unsupported (111) nanosheet comprising 5 cationic layers of m-HfO2 (P21/c), 3 NH3 adsorbed on each surface per 49 Å² cell
functional: r2SCAN+rVV10
remark: not checked against measurements
E_surf (mean of both faces, relative to the crystal and free NH3 at 0 K): 0.5 J/m²
energy above the monoclinic bulk (space group P21/c), with NH3 referenced to the free molecule at 0 K: 157.3 meV per cation
E_ads per NH3 on the clean slab (negative if exothermic): -1.225 eV

a free-standing (111) film of 5 cation layers cut from monoclinic (P21/c) Hf0.5Zr0.5O2, Hf and Zr in alternate planes, bare
functional: LDA on r2SCAN+rVV10 geometries
remark: not checked against measurements
E_surf (mean of both faces): 1.6 J/m²
ΔE_tot w.r.t. the bulk P21/c phase: 482.6 meV per cation
unsigned vacuum potential jump ΔV_vac between opposite faces: 0.01 eV

unsupported (110) nanosheet comprising 8 cationic layers of m-ZrO2 (P21/c), surface oxygen replaced by chlorine (2 Cl per O), 1 O exchanged per side per 39 Å²
functional: r2SCAN+rVV10
remark: not checked against measurements
E_surf (mean of both faces, relative to the crystal and free HCl and H2O at 0 K): 0.7 J/m²
ΔE vs. bulk m-phase (P21/c) and free HCl and H2O at 0 K: 220.7 meV per cation
substitution energy per O replaced with 2 Cl, relative to the clean slab, with HCl as reactant and H2O as by-product (negative if exothermic): -2.351 eV
unsigned vacuum potential jump ΔV_vac between opposite faces: 0.00 eV
IP − IP_bare (each from the bulk valence band edge and averaged over both faces): 2.72 eV